Computed values

Formula; Space group; Case; Functional; Remark; Conduction-band effective mass [mₑ]
La2AlLuO6; Pm; +1.6% biaxial strain in the (001) plane; PBE; -; 0.53
TiAl2BaO6; P4/mmm; -; PBE; -; 0.97
ordered Ba0.5Sr0.5Hf0.5Zr0.5O3; F-43m; -; PBE; -; 0.50
ordered In0.5GaAl0.5O3; R3; +1% uniaxial strain along [1-100], other dimensions held; PBEsol; -; 0.24
GeO; Cmc21; -; LDA; -; 0.38
ordered CsPbCl1.5Br1.5; Pmm2; -; optB88-vdW; doubtful: the result may have an error that comes from the set-up or the analysis; 0.24
cubic NaTaO3; Pm-3m; +1% biaxial strain in the (001) plane; LDA; doubtful; 0.39
ordered AlAs0.5Sb0.5; P3m1; -; PBE; doubtful: the gap is so narrow that the bands may be inverted; 0.09